DFT results

[DFT-r2SCAN] indium phosphide (F-43m, no. 216), (111)[11-2] shear test under a steady hydrostatic tensile preload of 2 GPa, otherwise free to deform, stress and strain zeroed after preloading: bond distance r_In–P (bond with the largest elongation, shear strain 17.5%) = 2.607 Å, bond distance r_In–P (bond with the largest elongation, shear strain 21%) = 2.615 Å, bond distance r_In–P (bond with the largest elongation, shear strain 24.5%) = 2.625 Å, bond distance r_In–P (bond with the largest elongation, shear strain 28%) = 2.635 Å, bond distance r_In–P (bond with the largest elongation, shear strain 31.5%) = 2.647 Å, bond distance r_In–P (bond with the largest elongation, shear strain 35%) = 2.659 Å